HSE gives interstitial O near the a-SiO2/a-InGaZnO4 interface (z = 1.8 Å into a-SiO2 (z = 0 at interface 1), nearest bonded atoms 2 Si at q = +2 and 2 Si at q = -2) (remark: one site in one model; this method missed its lab check) an isotropic O-17 hyperfine coupling constant of the atom with the largest spin density, charge state -1 of -53.4 MHz.
HSE predicts that an O dangling bond (backed by one Si) with added F near the interface of SiO2 on the polar faces of 4H-SiC (3.3 Å into the amorphous SiO2 from interface 1, the Si face, (0001), of 4H-SiC against SiO2) (remark: one site in one model; the passivant doesn't stay bonded at the defect; the defect moves or rebonds away from this site; its depth differs with its charge; this method missed its lab check) has an isotropic O-17 hyperfine coupling constant of the atom with the largest spin density, charge state +1 of -35.4 MHz.
HSE predicts that Hf-on-In substitutional defect near the amorphous HfO2/amorphous In2O3 heterointerface (z = 3.0 Å into a-In2O3 (z = 0 at interface 1), bonding neighbors: 6 O) (remark: one site in one model; this method missed its lab check) has an isotropic O-17 hyperfine coupling constant of the atom with the largest spin density, charge state +2 of -47.7 MHz.
HSE predicts that Zn-on-Hf substitutional defect near the amorphous HfO2/amorphous InGaZnO4 heterointerface (z = 2.6 Å into a-HfO2 (z = 0 at interface 2), bonding neighbors: 6 O) (remark: one site in one model; this method missed its lab check) has an isotropic O-17 hyperfine coupling constant of the atom with the largest spin density, charge state +1 of -42.5 MHz.
HSE gives interstitial O near the a-Al2O3/a-SiO2 interface (a-Al2O3, distance to interface 1 = 2.6 Å, q = +1: bonds to 1 Al + 1 Si, q = -2: bonds to 1 Al + 1 Si) (remark: one site in one model; the defect moves or rebonds away from this site; its depth differs with its charge; this method missed its lab check) an isotropic O-17 hyperfine coupling constant of the atom with the largest spin density, charge state -1 of -80.4 MHz.